At the r²SCAN level, a Ga atom (bonded to 4 O; 3.13 Å from the defect) at an O vacancy (charge 0; the missing O was bonded to 1 In and 2 Ga; nearest metals Ga at 1.5 Å, Ga at 1.6 Å, In at 2.3 Å, Zn at 2.9 Å and Zn at 2.9 Å) in amorphous In-Ga-Zn oxide (In:Ga:Zn = 1:2:1) (remark: not checked against measurements; a learned potential made the glass; with the core hole its sign may differ) shows a Ga 1s binding energy shift in the initial-state approximation, relative to the Ga mean in the pristine film of -0.18 eV and an initial-state Ga 1s core-level shift (CLS) from the same atom's binding energy in the pristine structure of 0.01 eV.
At the r²SCAN level, a Ga atom (bonded to 5 O; to 4 O without the defect; 3.61 Å from the defect) at interstitial H (charge -1; as H on metal; nearest metals In at 1.8 Å, In at 2.0 Å, Ga at 2.7 Å, Ga at 2.9 Å and Ga at 3.0 Å) in amorphous In-Ga mixed oxide with a molar In-to-Ga ratio of 1:2 (remark: not checked against measurements; a learned potential made the glass; usually not the lowest form at this charge; without the cell's charged background, about 0.2 eV higher per unit of positive charge; with the core hole its sign may differ) shows a Ga 1s binding energy shift in the initial-state approximation, relative to the Ga mean in the pristine film of -0.29 eV and an initial-state Ga 1s core-level shift (CLS) from the same atom's binding energy in the pristine structure of -0.31 eV.
According to r²SCAN, a Ga atom (bonded to 4 O; 3.87 Å from the defect) at an O vacancy (charge +2; the missing O was bonded to 1 In, 1 Ga and 1 Zn; nearest metals In at 2.1 Å, Ga at 2.4 Å, Zn at 2.7 Å, Ga at 3.6 Å and Ga at 3.7 Å) in amorphous InGaZnO<sub>4</sub> generated with a cooling rate of 3 K/ps (remark: not checked against measurements; a learned potential made the glass; includes a lasting rearrangement of the glass; without the cell's charged background, about 0.2 eV higher per unit of positive charge; with the core hole its sign may differ) has a Ga 1s binding energy shift in the initial-state approximation, relative to the Ga mean in the pristine film of 0.34 eV and an initial-state Ga 1s core-level shift (CLS) from the same atom's binding energy in the pristine structure of 0.49 eV.
At the r²SCAN level, a Ga atom (bonded to 5 O; 3.68 Å from the defect) at interstitial H (charge -1; as H on metal; nearest metals Ga at 1.6 Å, Ga at 2.0 Å, Ga at 2.7 Å, Ga at 2.9 Å and Ga at 2.9 Å) in amorphous-phase Ga<sub>2</sub>O<sub>3</sub> (remark: not checked against measurements; a learned potential made the glass; usually not the lowest form at this charge; without the cell's charged background, about 0.2 eV higher per unit of positive charge; with the core hole its sign may differ) shows a Ga 1s binding energy shift in the initial-state approximation, relative to the Ga mean in the pristine film of -0.04 eV and an initial-state Ga 1s core-level shift (CLS) from the same atom's binding energy in the pristine structure of -0.09 eV.
According to r²SCAN, a Ga atom (bonded to 5 O; to 4 O without the defect; 2.49 Å from the defect) at interstitial H (charge +1; as a hydroxyl; nearest metals Zn at 2.5 Å, Ga at 2.5 Å, Ga at 2.5 Å, Ga at 2.6 Å and Zn at 2.8 Å) in amorphous Ga-Zn mixed oxide with a molar Ga-to-Zn ratio of 1:1 (remark: not checked against measurements; a learned potential made the glass; includes a lasting rearrangement of the glass; without the cell's charged background, about 0.2 eV higher per unit of positive charge; with the core hole its sign may differ) has a Ga 1s binding energy shift in the initial-state approximation, relative to the Ga mean in the pristine film of 0.00 eV and an initial-state Ga 1s core-level shift (CLS) from the same atom's binding energy in the pristine structure of 0.10 eV.
At the r²SCAN level, a Ga atom (bonded to 4 O; 3.54 Å from the defect) at an O vacancy with one H 3.4 Å away (charge +1; as H on metal; the missing O was bonded to 2 Ga and 1 Zn; the metals nearest to the vacant site are Ga at 1.7 Å, Ga at 2.0 Å, Zn at 2.1 Å, Ga at 3.3 Å and Zn at 3.4 Å) in amorphous Ga-Zn oxide (Ga:Zn = 2:1) (remark: not checked against measurements; a learned potential made the glass; without the cell's charged background, about 0.2 eV higher per unit of positive charge; with the core hole its sign may differ) shows a Ga 1s binding energy shift in the initial-state approximation, relative to the Ga mean in the pristine film of -0.13 eV and an initial-state Ga 1s core-level shift (CLS) from the same atom's binding energy in the pristine structure of 0.04 eV.
At the r²SCAN level, a Ga atom (bonded to 4 O; 2.55 Å from the defect) at interstitial H (charge -1; as a hydroxyl; nearest metals Ga at 2.5 Å, In at 2.6 Å, In at 2.6 Å, Ga at 2.6 Å and In at 3.1 Å) in a-In–Ga–Zn–O with cation ratio In:Ga:Zn = 3:1:1 (remark: not checked against measurements; a learned potential made the glass; metals trap two of the electrons, and in HSE06 such forms are almost never as stable as charge +1; without the cell's charged background, about 0.2 eV higher per unit of positive charge; with the core hole its sign may differ) shows a Ga 1s binding energy shift in the initial-state approximation, relative to the Ga mean in the pristine film of 0.68 eV and an initial-state Ga 1s core-level shift (CLS) from the same atom's binding energy in the pristine structure of 0.28 eV.
At the r²SCAN level, a Ga atom (with a share of the trapped electrons; neighbours O at 1.90, 1.90, 2.02 and 2.18 Å; nearest metal In at 2.65 Å; 1.71 Å from the defect) at an O vacancy with one H 3.3 Å away (charge -1; as H on metal; the missing O was bonded to 1 In and 2 Ga; the metals nearest to the vacant site are In at 1.5 Å, Ga at 1.7 Å, Ga at 2.7 Å, Ga at 3.5 Å and In at 3.7 Å) in amorphous In-Ga oxide (In:Ga = 1:1) (remark: not checked against measurements; a learned potential made the glass; metals trap two of the electrons, and in HSE06 such forms are almost never as stable as charge +1; without the cell's charged background, about 0.2 eV higher per unit of positive charge; with the core hole its sign may differ) shows a Ga 1s binding energy shift in the initial-state approximation, relative to the Ga mean in the pristine film of 0.14 eV and an initial-state Ga 1s core-level shift (CLS) from the same atom's binding energy in the pristine structure of 0.20 eV.
At the r²SCAN level, a Ga atom (bonded to 4 O; 3.46 Å from the defect) at interstitial H (charge -1; as H on metal; nearest metals Ga at 1.5 Å, In at 2.3 Å, Ga at 2.3 Å, Ga at 3.5 Å and Ga at 3.5 Å) in amorphous In-Ga mixed oxide with a molar In-to-Ga ratio of 1:5 (remark: not checked against measurements; a learned potential made the glass; usually not the lowest form at this charge; includes a lasting rearrangement of the glass; without the cell's charged background, about 0.2 eV higher per unit of positive charge; with the core hole its sign may differ) shows a Ga 1s binding energy shift in the initial-state approximation, relative to the Ga mean in the pristine film of -0.32 eV and an initial-state Ga 1s core-level shift (CLS) from the same atom's binding energy in the pristine structure of -0.18 eV.
At the r²SCAN level, a Ga atom (bonded to 5 O; 3.56 Å from the defect) at an O vacancy holding one H (charge +1; as H on metal; the missing O was bonded to 1 In and 2 Ga; nearest metals Ga at 2.1 Å, In at 2.5 Å, Ga at 2.6 Å, Ga at 3.2 Å and Ga at 3.4 Å) in a-In–Ga–Zn–O with cation ratio In:Ga:Zn = 1:4:1 (remark: not checked against measurements; a learned potential made the glass; without the cell's charged background, about 0.2 eV higher per unit of positive charge; with the core hole its sign may differ) shows a Ga 1s binding energy shift in the initial-state approximation, relative to the Ga mean in the pristine film of -0.38 eV and an initial-state Ga 1s core-level shift (CLS) from the same atom's binding energy in the pristine structure of 0.07 eV.
According to r²SCAN, a Ga atom (neighbours O at 1.83, 1.84, 2.00 and 2.18 Å; H at 1.63 Å; nearest metal Ga at 2.93 Å; 1.63 Å from the defect) at an O vacancy holding two H (charge 0; as two H on metals; the missing O was bonded to 2 Ga and 1 Zn; nearest metals Zn at 1.7 Å, Ga at 2.3 Å, Ga at 2.3 Å, Zn at 3.4 Å and Ga at 3.4 Å) in amorphous Ga-Zn mixed oxide with a molar Ga-to-Zn ratio of 1:2 (remark: not checked against measurements; a learned potential made the glass; with the core hole its sign may differ) has a Ga 1s binding energy shift in the initial-state approximation, relative to the Ga mean in the pristine film of 0.31 eV and an initial-state Ga 1s core-level shift (CLS) from the same atom's binding energy in the pristine structure of 0.11 eV.
At the r²SCAN level, a Ga atom (bonded to 4 O; 3.69 Å from the defect) at interstitial H (charge +1; as a hydroxyl; nearest metals Zn at 2.4 Å, In at 2.5 Å, Zn at 2.5 Å, In at 2.6 Å and Zn at 2.7 Å) in a-In–Ga–Zn–O with cation ratio In:Ga:Zn = 1:1:4 (remark: not checked against measurements; a learned potential made the glass; includes a lasting rearrangement of the glass; without the cell's charged background, about 0.2 eV higher per unit of positive charge; with the core hole its sign may differ) shows a Ga 1s binding energy shift in the initial-state approximation, relative to the Ga mean in the pristine film of 0.12 eV and an initial-state Ga 1s core-level shift (CLS) from the same atom's binding energy in the pristine structure of -0.06 eV.
At the r²SCAN level, a Ga atom (bonded to 4 O; 3.47 Å from the defect) at interstitial H (charge -1; as a hydroxyl; nearest metals Zn at 2.2 Å, Zn at 2.4 Å, Ga at 2.4 Å, Zn at 2.7 Å and Zn at 2.8 Å) in a-In–Ga–Zn–O with cation ratio In:Ga:Zn = 1:3:6 (remark: not checked against measurements; a learned potential made the glass; metals trap two of the electrons, and in HSE06 such forms are almost never as stable as charge +1; includes a lasting rearrangement of the glass; without the cell's charged background, about 0.2 eV higher per unit of positive charge; with the core hole its sign may differ) shows a Ga 1s binding energy shift in the initial-state approximation, relative to the Ga mean in the pristine film of -0.47 eV and an initial-state Ga 1s core-level shift (CLS) from the same atom's binding energy in the pristine structure of 0.13 eV.
According to r²SCAN, a Ga atom (neighbours O at 1.89, 1.90, 1.92, 2.10 and 2.19 Å; H at 1.88 Å; nearest metal Ga at 3.03 Å; 1.88 Å from the defect) at an O vacancy holding one H (charge -1; as H on metal; the missing O was bonded to 3 In and 1 Ga; nearest metals In at 1.9 Å, In at 2.0 Å, Ga at 2.1 Å, In at 2.7 Å and Ga at 3.7 Å) in amorphous In-Ga mixed oxide with a molar In-to-Ga ratio of 3:1 (remark: not checked against measurements; a learned potential made the glass; it may ionize in a larger cell; metals trap two of the electrons, and in HSE06 such forms are almost never as stable as charge +1; without the cell's charged background, about 0.2 eV higher per unit of positive charge; with the core hole its sign may differ) has a Ga 1s binding energy shift in the initial-state approximation, relative to the Ga mean in the pristine film of 0.14 eV and an initial-state Ga 1s core-level shift (CLS) from the same atom's binding energy in the pristine structure of 0.22 eV.
According to r²SCAN, a Ga atom (bonded to 4 O; 3.96 Å from the defect) at interstitial H (charge +1; as a hydroxyl; nearest metals Zn at 2.3 Å, Ga at 2.3 Å, Zn at 2.8 Å, Ga at 2.9 Å and Ga at 3.0 Å) in a-In–Ga–Zn–O with cation ratio In:Ga:Zn = 1:3:2 (remark: not checked against measurements; a learned potential made the glass; includes a lasting rearrangement of the glass; without the cell's charged background, about 0.2 eV higher per unit of positive charge; with the core hole its sign may differ) has a Ga 1s binding energy shift in the initial-state approximation, relative to the Ga mean in the pristine film of 0.06 eV and an initial-state Ga 1s core-level shift (CLS) from the same atom's binding energy in the pristine structure of 0.12 eV.
According to r²SCAN, a Ga atom (neighbours O at 1.83, 1.84, 1.86 and 1.87 Å; nearest metal In at 3.21 Å) in a-In–Ga–Zn–O with cation ratio In:Ga:Zn = 10:1:1 (pristine, quenched model 7) (remark: not checked against measurements; a learned potential made the glass) has a Ga 1s binding energy shift in the initial-state approximation, relative to the Ga mean in the pristine film of -0.12 eV.